First-principles data

We ran r²SCAN on tetragonal TiTa2W2N3 (space group I4/mmm, no. 139) and found that its bulk modulus K is 331 GPa.
We ran r²SCAN on hexagonal NiGa (space group P6/mmm, no. 191) (spin-orbit: if heavy) and found that its r2SCAN square-wire resistivity ρ (w = 8 nm, T = 300 K, any SOC correction included) is 6.5 uOhm cm.
We ran r2SCAN+rVV10 on trigonal TlBi (space group P3m1, no. 156) and found that its magnetization M is 0.00 μB per atom.
We ran r2SCAN+rVV10, from the Fermi surface on orthorhombic Sr14Ge11N6 (space group Pmmn, no. 59) and found that its directionally averaged Drude plasma energy is 1.90 eV.